Simulation summary

crystal	case	theory	remark	transition-state energy relative to that on the clean surface, both referenced to the gas phase [eV]
reaction Ru(C6H6)(chd)* → Ru(cyclo[CH2CHCHCHCHCH])(C6H6)* + H* on Ru(0001) precovered with 7.5 NH per nm²	1.59 nm² cell, chd: 1,3-cyclohexadiene	r²SCAN+rVV10//rev-vdW-DF2	the same calculation in rev-vdW-DF2 missed its lab check on clean surfaces' barriers; it binds differently on the clean surface	0.56
Langmuir–Hinshelwood step MoO2I2* + Al* → MoO2I* + AlI* on the (321) surface of Mo precovered with 5.4 Al per nm²	1.11 nm² cell	RPBE//rev-vdW-DF2	-	1.74